Computed values

formula  symmetry  functional  remark  net magnetic moment [μB per atom]
Cd4MnTeSe4  No. 82  r2SCAN+rVV10  the magnetic order is undecided  0.50
RaCuNbS4  I-4  r2SCAN  -  0.00